[HSE06+D3(BJ)] ordered In0.75Ga0.25Se0.75S0.25 in Cm, +1.5% axial strain in the [001] direction: calculated lowest direct band-gap energy E_dir = 1.239 eV, E(ε) − E(0) = 1.299 meV/atom, axial stress under uniaxial loading (tensile positive) = 1.055 GPa
[r2SCAN+D3(BJ)-ATM] Rb2InScS4 in P2/m, in the Rb2YScS4 lattice: calculated lowest direct band-gap energy E_dir = 2.052 eV
[DD-PBE0] ordered BaTe0.2Se0.8 in Immm: calculated lowest direct band-gap energy E_dir = 3.082 eV
[HSE] CsRbMg2P2 in P4mm: calculated lowest direct band-gap energy E_dir = 2.307 eV
[r2SCAN+rVV10] NaAl2S3I in Cm, under biaxial strain of -2.25% in the (001) plane, other dimensions fixed: calculated lowest direct band-gap energy E_dir = 2.908 eV
[evGW@r2SCAN] Cu3In3SiSe8 in P-4, in the Cu3Ga3SiSe8 lattice: calculated lowest direct band-gap energy E_dir = 1.331 eV
[HSE] ordered In0.75Al0.25As in P3m1: calculated lowest direct band-gap energy E_dir = 0.818 eV
[r²SCAN] GaAl3Sb3As in R3m: calculated lowest direct band-gap energy E_dir = 0.612 eV
[AM05+SOC] Cd3PClI2 in Pm: calculated lowest direct band-gap energy E_dir = 1.168 eV
[vdW-DF2] InGeSbI6 in P312: calculated lowest direct band-gap energy E_dir = 1.343 eV
[GGA-PBEsol] AgAl3As2Se2 in P-4m2: calculated lowest direct band-gap energy E_dir = 1.003 eV
[HSE] Li2SrSe2 in P-3m1: calculated lowest direct band-gap energy E_dir = 4.089 eV
[GFN1-xTB (tight binding)] AlB4N5 in I-4m2, ε_biax = -0.75% in the (001) plane: calculated lowest direct band-gap energy E_dir = 2.129 eV
[r²SCAN] Be2Si2PBi3 in C2: calculated lowest direct band-gap energy E_dir = 0.623 eV
[HSE] MnAlSn in Pnma, +1.6% biaxial strain in the (001) plane: calculated lowest direct band-gap energy E_dir = 1.881 eV, E(ε) − E(0) = 4.427 meV/atom, mean biaxial stress (tension positive) = 2.836 GPa
[HSE] ordered NaAl0.5Ga0.5S2 in I-42m, in the Na2AlGaSe4 lattice: calculated lowest direct band-gap energy E_dir = 3.498 eV
[mBJ] Cs3TeO4F in P-43m: calculated lowest direct band-gap energy E_dir = 5.440 eV
[HSE12s] MgIn2Se4 (magnesium indium selenide) in I422: calculated lowest direct band-gap energy E_dir = 0.742 eV
[MGGAC] ordered Hg0.25Zn0.75S in P-43m: calculated lowest direct band-gap energy E_dir = 2.341 eV
[HSE] ordered Cd0.2Zn0.8S0.2Te0.8 in I-4: calculated lowest direct band-gap energy E_dir = 2.034 eV
[r²SCAN] ordered AuGaSe1.5Te0.5 in C2: calculated lowest direct band-gap energy E_dir = 0.596 eV
[MS1] MgTiRhGa in F-43m: calculated lowest direct band-gap energy E_dir = 1.301 eV
[HSE] NaCaScF6 in P3: calculated lowest direct band-gap energy E_dir = 8.864 eV
[HSE] CaHg2Zn2S5 in R3m: calculated lowest direct band-gap energy E_dir = 1.702 eV